DFT results

Within PBEsol, the band of the symmetric Hf-O stretch of O bonded to two Al and Hf (mixed with the skeletal bend at Al bonded to six O; bend of OH bonded to two Al and Hf; one mode per cell) at the reacting site before the step O-H* + (O)2HfCl2* → (O)3HfCl* + HCl (earlier: HfCl4 binds at O-H and loses Cl as HCl, then the grafted group loses Cl as HCl to another O-H) on hydroxylated α-Al2O3(0001) with a bridging OH density of 15.3 nm⁻² (1.4 nm² supercell) is found to have a mean length of the stretching bonds of 1.902 Å.
Within r²SCAN+rVV10, the ligand transfer F* + Hacac → acac* + HF, which hands acac to a top Ba atom (originally bonded to 7 F) on BaF2(111) surface (surface unit cell of 1.48 nm²) (remark: this method missed its lab check on barriers; a lower path may exist) is found to have an activation barrier (from the adsorbed state) of 0.78 eV, a transition-state energy (relative to the separated reactants) of -0.07 eV, a reverse barrier (from the adsorbed products) of 0.47 eV and an overall barrier (largest rise from any state to a later one, desorption included) of 1.11 eV.
Within r²SCAN+rVV10, wurtzite-structure ZnO with 8.33% of its cation sites occupied by Be ((0001) epitaxial film, biaxial strain of -1%, alloy modelled by one Zn44Be4O48 SQS, spatially uniform P reversal passing through hexagonal BN-like layers) (remark: not checked against measurements) is found to have a switching barrier of 292.8 meV per formula unit, an energy of the reversed state relative to the start, with the dopants left in place of 0.0 meV per formula unit and a spontaneous polarization (half the charge switched along c) of 92.3 μC/cm².
Within RPBE//rev-vdW-DF2, the dissociation of adsorbed HCOOH into adsorbed HCO and adsorbed OH on Ir(111) bearing 1.9 acetylacetonate ligands per nm² (1.61 nm² cell, acac: acetylacetonate) (remark: the clean surface's cell may differ in width) is found to have an energy of the transition state less that on the clean surface, both relative to the gas of -0.03 eV.
Within ωB97M-V//ωB97X-D3(BJ), the reactant complex of the gas-phase abstraction Ru(CH3)Cp(CO)2 + NH2 → Ru(CH2)Cp(CO)2 + NH3 (doublet state) (remark: not checked against measurements) is found to have an enthalpy at 298 K relative to the separated reactants of -9.6 kJ/mol.
Within r2SCAN, an O vacancy (charge +2) in amorphous InGaO_x (In/Ga = 2/1) (remark: not checked against measurements; a learned potential made the glass; with the core hole its sign may differ; some sites aren't minima in HSE06; some sites include a lasting rearrangement of the glass) is found to have a scatter (1σ) of the initial-state O 1s binding-energy shift (among 35 sites, each averaged over the O within 4 Å of the defect, relative to the same atoms without it) of 0.12 eV.
The (As_Si–Se_Si) defect complex in Si (charge 0, spin 1/2, about C3v symmetry, nucleus: Si with 3 Si at 2.33 to 2.34 Å and 1 Se at 2.41 Å, with the most spin, mean of 3 alike) was studied in r²SCAN on HSE06 geometries (remark: probably depends on the cell's size; the isotropic part lacks core polarization), where its isotropic ²⁹Si hyperfine coupling a equals -34.9 MHz and its axial ²⁹Si hyperfine coupling b (A∥ = a + 2b) equals -11.9 MHz.
Within r²SCAN+rVV10//rev-vdW-DF2, the reaction SiH3N(CH3)2* → N(CH3)2* + SiH3* on Ni-terminated δ-Ni2Si(100) (axes b < a < c) precovered with 3.8 N(CH3)2 per nm² (1.05 nm² surface supercell) (remark: the same calculation in rev-vdW-DF2 missed its lab check on clean surfaces' barriers; the barrier may be too high, as the path starts above the reactants' lowest state; may include the slab's own magnetism; the layer rearranges into a higher form than its reference, and a lower one may exist) is found to have an energy of the transition state relative to the gas-phase reactant of 0.00 eV and an energy of the transition state less that on the clean surface, both relative to the gas of 1.62 eV.
Ru on Ti's site in tetragonal SrTiO3 (I4/mcm) (charge +2, spin 1, about C1 symmetry, nucleus: Sr with 12 O at 2.65 to 2.86 Å, 3.4 Å from the atom with the most spin) was studied in PBEsol on HSE06 geometries (remark: some of the distortion may be the host's own; the isotropic part lacks core polarization), where its isotropic ⁸⁷Sr hyperfine coupling a equals -1.15 MHz and its axial ⁸⁷Sr hyperfine coupling b (A∥ = a + 2b) equals -0.23 MHz.
Within LAK on r²SCAN geometries, an O atom (bonded to 1 In and 3 Zn; 3.15 Å from the defect) at an O vacancy holding one H (charge -1; as H on metal; the missing O was bonded to 2 In and 2 Zn; nearest metals Zn at 1.8 Å, Zn at 1.9 Å, In at 2.4 Å, In at 3.1 Å and Zn at 3.5 Å) in amorphous In-Ga-Zn oxide (In:Ga:Zn = 2:1:3) (remark: such values missed their lab check; a learned potential made the glass; the structure isn't a minimum in HSE06; it may ionize in a larger cell; metals trap two of the electrons, and in HSE06 such forms are almost never as stable as charge +1) is found to have a quadrupole coupling C_Q of ¹⁷O of -1.95 MHz.
tetragonal (P42/nmc) Hf0.5Zr0.5O2 with Si on 3.12% of the cation sites and Ce on 3.12% of the cation sites (stress-free, one quasi-random Hf15Zr15SiCeO64 cell) was studied in HSE06 (remark: not checked against measurements; the tetragonal cell is distorted, and is tetragonal only on average), where its mean optical permittivity equals 4.54.
Within HSE06, N on O's site next to N on O's site in MgO (Fm-3m) (in its lowest form at each charge) (remark: the supercell may bias an open shell's anisotropy; not checked against measurements) is found to have a slope of the formation energy with tensile biaxial strain in the (001) plane (charge +3, Fermi level at the valence band top, minimum over orientations) of -344 meV/%, a slope of the formation energy with tensile biaxial strain in the (001) plane (charge +3, Fermi level at the valence band top, maximum over orientations) of -300 meV/%, a slope of the formation energy with tensile strain under uniaxial stress along [110] (charge +3, Fermi level at the valence band top, minimum over orientations) of -200 meV/% and a slope of the formation energy with tensile strain under uniaxial stress along [110] (charge +3, Fermi level at the valence band top, maximum over orientations) of -129 meV/%.